Simulation summary

According to PET-MAD-S 1.6 (machine-learned potential), rhombohedral CsYTeSe (space group R3m) has a cell volume per atom of 36 Å^3/atom.

According to PET-MAD-S 1.6 (machine-learned potential), GaAl2N2As (space group Cm) has a lowest zone-center optical phonon frequency (negative if imaginary) of 141.8 cm⁻¹.

According to PET-MAD-S 1.6 (machine-learned potential), tetragonal Ti4Ru (space group I4/m) (on the lattice of Zr4Ru) has a lowest zone-center optical phonon frequency (negative if imaginary) of 19.01 cm⁻¹.

According to r²SCAN-L, IrAu3 (space group Pm-3m) has a cell volume per atom of 17 Å^3/atom.

At the r2SCAN meta-GGA level, hexagonal Ca3CuAl3Sn2 (space group P-62m) shows a ρab (phonon-limited, 300 K) of 35.99 μΩ-cm, a phonon resistivity ρph parallel to c at T = 300 K of 34.14 μΩ-cm, a total EPC strength λ of 0.297 and an electron mean free path λ (300 K) of 10.63 nm.

According to r²SCAN+rVV10, Na2LaScSeS3 (space group Pm) has a theoretical Eg^dir of 2.211 eV.

According to PET-OMAD-S (machine-learned potential), BaRh2In (space group R-3m) has a C44 of 13.72 GPa, a νH of 0.308, a polycrystalline longitudinal elastic wave velocity vl of 3.698 km s⁻¹, a polycrystalline shear wave velocity of 1.946 km s⁻¹ and a θD^el of 221.2 K.

At the r2SCAN meta-GGA level, Ti3Te (space group Pm-3n) shows a formation energy per atom of -0.4 eV atom⁻¹.

According to HSE06 hybrid DFT, cubic MgZrIrIn (space group F-43m) has an effective mass of electrons of 0.92 mₑ.

At the DFT (PBEsol) level, monoclinic In2AlGa3As4P2 (space group Cm) shows a formation energy per atom of -0.3 eV atom⁻¹.

According to DFT (PBEsol), Ti5MoAl2C4 (space group P3m1) has a bulk modulus K of 180 GPa.

According to PET-OMAD-S (machine-learned potential), tetragonal Sb4AlNAs4 (space group I-4) (+1% uniaxial strain along [110], other dimensions held) has a strain energy of 0.417 meV per atom and a σ_uniaxial (tensile > 0) of 0.566 GPa.